compound & space group & case & functional & remark & result & measured \\
\hline
SnPb$_3$Te$_4$ & No. 160 & Bi$_{Sn}$ center, on 1 of 4 sublattice sites & PBEsol & - & cell parameter a 9.051 Å; unit-cell edge length c 11.09 Å; ⟨d$_{NN}$⟩ (dopant site, 6-fold coordination) 3.213 Å; ΔV/V (per-atom volumes) 0.296 % & - \\
PtNiGeSi(110) surface & No. 99 & 7.0 Å thick layer & PBE & doubtful: it includes the strain energy of another functional's geometry & surface formation energy 0.6 J m-2 & - \\
Sb2SeSTe & P2/m & 2D slab, 3-layer stack & r²SCAN & - & IP 5.4 eV & - \\
BaAg$_2$TiS$_4$ & No. 23 & - & LDA & - & volume 22 Å³/atom & - \\
RuPtAl$_2$ & No. 225 & Au$_{Pt}$ center, on 1 of 8 sublattice sites & PBEsol & - & density of states N(E) averaged over approximately E$_F$ ± 0.4 eV 0.379 states/eV per atom & - \\
CdCr$_2$Se$_4$ & No. 141 & Au$_{Cd}$ center, on 1 of 4 sublattice sites & r²SCAN & doubtful & ⟨d$_{NN}$⟩ (dopant site, 4-fold coordination) 2.562 Å & - \\
MgCdZnO$_3$(010) surface & No. 8 & 10.0 Å thick layer & HSE06@PBE & - & theoretical E$_g$ (direct) 2.884 eV & - \\
CaLaAlO$_4$(100) surface & No. 107 & 9.3 Å thick layer & vdW-DF-C09 & - & theoretical E$_g$ 2.8 eV & - \\
HfTaSe4 & P-3m1 & neutral Hf-on-Ta antisite, 24-atom cell & r2SCAN+D3(BJ) & - & density of states N(E) averaged over approximately E$_F$ ± 0.4 eV 0.304 states/eV per atom & - \\
Ti$_2$CN & No. 25 & - & r²SCAN & doubtful & density of states N(E) averaged over approximately E$_F$ ± 0.4 eV 0.593 states/eV per atom & - \\
Fe3Ni2 & R-3m & (0001) surface, 8.2 Å film & PBE & - & workfunction 3.8 eV & - \\
Ni$_6$GaSi & No. 123 & - & PBEsol & - & cell parameter a 3.496 Å; unit-cell edge length c 6.989 Å & - \\
PbFCl-type BaFI(100) surface & - & 13.8 Å thick layer & RPBE & doubtful: it includes the strain energy of another functional's geometry & surface formation energy 0.2 J m-2 & - \\
2H-WSe$_2$ & - & Ta$_{W}$ center, 12.5% Ta doping, +0.8% biaxial strain in the (0001) plane & LDA & - & theoretical max. energy gap near E$_F$ 0.689 eV; theoretical HOMO-LUMO energy gap ΔE$_{HL}$ 0.000 eV & undoped WSe2 (2H, P63/mmc): band gap 1.2 eV (bulk, indirect) \\
B31 MnP(001) surface & - & 5.9 Å thick layer & PBE & - & net magnetic moment μ 1.1 μB/atom & - \\
InGaZnO$_4$ & No. 160 & F$_{O}$ center (next to 1 Ga and 3 Zn), on 1 of 16 sublattice sites & MS2 & doubtful: it includes the strain energy of another functional's geometry & substitutional energy 0.2 eV & - \\